PBEsol run on CuGaC₄P₂N₂ (Cmm2, orthorhombic) finished: mean electronic relative permittivity = 3.200, long-wavelength refractive index (mean over directions) = 1.789
SevenNet-0 (machine-learned potential) run on BaRh₃B₂ (P6/mmm, hexagonal), +2% biaxial strain in the (0001) plane finished: energy relative to the unstrained cell = 7.153 meV/atom, mean in-plane stress, positive in tension = 3.908 GPa